crystal  symmetry  system  functional  calculated band gap Eg [eV]  observed
Rb2NaRhBr6  -  (10-10) film, about 13 Å thick (on the ordered crystal's own axes)  DFT (PBEsol)  1.6  -
(110)-oriented rock-salt GaTe surface  Fm-3m  8.2 Å film  HSE06 hybrid DFT  0.0  bulk GaTe (C2/m): band gap = 1.69 eV (298 K)
(010)-oriented Mg3S2Se surface  Immm  10.6 Å film  HISS  3.6  -
As2Ga6NPSb2  Pm  -  HSE06 hybrid DFT  0.0  -